| Crystal | Symmetry | Theory | Atomic volume [A^3/atom] |
|---|---|---|---|
| Ag3CaGa2 | Cmmm, orthorhombic | HISS | 20 |
| Ag2InSr | F-43m, cubic | HISS | 25 |